Simulation summary

## BaTeF6 (No. 225)
WC results
reciprocal of the direction-averaged inverse hole effective mass: 0.911 m0

## CsTlI2 (No. 160)
r2SCAN meta-GGA results
remark: doubtful: two programs disagree under PBEsol
reciprocal of the direction-averaged inverse hole effective mass: 2.042 m0

## Li2ZnSiTe4 (No. 121)
DFT (PBEsol) results
remark: doubtful
reciprocal of the direction-averaged inverse hole effective mass: 0.823 m0

## NaScS2 (No. 160)
DFT (PBEsol) results
reciprocal of the direction-averaged inverse hole effective mass: 0.488 m0
arithmetic mean of the Voigt and Reuss shear moduli: 29.29 GPa
polycrystalline Young's modulus (Hill): 74.70 GPa
C11: 116.1 GPa
C12: 34.44 GPa

## CsK2TlCl4 (No. 10)
DFT-LDA results
reciprocal of the direction-averaged inverse hole effective mass: 1.393 m0

## CsRbK2Cl4 (No. 10)
WC results
remark: doubtful
reciprocal of the direction-averaged inverse hole effective mass: 1.676 m0

## Ga2Ge2O7 (No. 12)
DFT-LDA results
reciprocal of the direction-averaged inverse hole effective mass: 1.738 m0

## AlVO4 (No. 216)
r2SCAN-L results
remark: doubtful
reciprocal of the direction-averaged inverse hole effective mass: 1.879 m0

## Ag3In2GaO6 (No. 12)
r2SCAN+D4 results
remark: doubtful
reciprocal of the direction-averaged inverse hole effective mass: 0.850 m0

## SnPbTi2O6 (I4mm)
HSE06 hybrid DFT results
reciprocal of the direction-averaged inverse hole effective mass: 0.682 m0
enthalpy of mixing ΔH_mix from the P4mm end members PbTiO3 and SnTiO3: -3.832 meV/atom

## CdZn3SeTe3 (Amm2)
DFT-LDA results
reciprocal of the direction-averaged inverse hole effective mass: 0.175 m0

## RbCu3OSe (No. 156)
rev-vdW-DF2 results
reciprocal of the direction-averaged inverse hole effective mass: 0.795 m0

## Sn2PbSiO8 (No. 35)
r2SCAN-L results
reciprocal of the direction-averaged inverse hole effective mass: 1.717 m0

## CsCdAs (No. 12)
r2SCAN+D3(BJ) results
remark: doubtful
reciprocal of the direction-averaged inverse hole effective mass: 0.410 m0

## Na2Mg2AsBi (No. 99)
r2SCAN meta-GGA results
reciprocal of the direction-averaged inverse hole effective mass: 0.406 m0

## NaAsCO (No. 148)
r2SCAN meta-GGA results
reciprocal of the direction-averaged inverse hole effective mass: 2.635 m0